crystal & system & functional & remark & (+6/+5) charge transition level above the a-In$_3$GaZn$_2$O$_8$ VBM [eV] & (+5/0) charge transition level above the a-In$_3$GaZn$_2$O$_8$ VBM [eV] \\
\hline
N_O + H near the interface of amorphous Al$_2$O$_3$ on amorphous In$_3$GaZn$_2$O$_8$ & at a depth of 6.9 Å in amorphous In$_3$GaZn$_2$O$_8$ from interface 1 & HISS & one site in one model; includes a wider rearrangement of the stack; an unsure charge correction; its depth differs with its charge; the same calculation in HSE06 missed its lab check & 1.98 & 2.14 \\